formula; space group; case; method; remark; result
B2NP; P-4m2; at 2 GPa; vdW-DF3-opt2; -; average volume per atom 8.6 Å3/atom
CdHg2ZnTeS3; Amm2; +4.5% shear strain between [010] and [001]; Stillinger-Weber (force field); without LO-TO splitting; highest optical phonon frequency at Γ 406 cm^-1
β-BeO; -; +2% biaxial strain in (110), no Poisson relaxation; r2SCAN meta-GGA; -; "average nearest-neighbor distance ⟨d_NN⟩ 1.640 angstrom; shortest O–neighbor distance in the first coordination shell 1.635 angstrom; distance from oxygen to the furthest atom in its first coordination sphere 1.694 angstrom"
Zr4InB2S; P-6m2; -; SevenNet-0 (machine-learned potential); -; "Hill-averaged shear modulus G_H 43.59 GPa; E_VRH 116.3 GPa; elastic constant C11 166.9 GPa; elastic constant C12 84.02 GPa; elastic constant C13 90.44 GPa; elastic constant C33 188.0 GPa"
SrRbCO3F; P-6m2, hexagonal; -; r2SCAN meta-GGA; -; static dielectric constant ε_0 6.9
AuAgBeSiS4; I-4, tetragonal; -; PET-OMat-S (machine-learned potential); -; maximum zone-centre vibrational frequency of the computational cell 495.8 cm^-1
Ag8SF6; R-3, rhombohedral; +1.5% biaxial strain in (10-10), no Poisson relaxation; r2SCAN meta-GGA; -; "average nearest-neighbor distance ⟨d_NN⟩ 2.223 angstrom; shortest Ag–neighbor distance in the first coordination shell 2.188 angstrom; distance from silver to the furthest atom in its first coordination sphere 2.314 angstrom"
YScIn2N4; C2/m; -1.2% biaxial strain in the (001) plane; r2SCAN meta-GGA; -; average volume per atom 12.6 Å3/atom